DFT results

| compound | theory | spin magnetic moment μ_S on the vanadium atom [μB] |
|---|---|---|
| cubic Laves phase HfV2 | AM05 | 0.00 |